Computed values

Compound & Symmetry & System & Theory & Mean density of states in a window of roughly ±0.2 eV centred on EF [states/eV per atom] \\
\hline
MnP-type NiSi & Pnma & (001) surface, 11.0 Å film & r²SCAN & 0.349 \\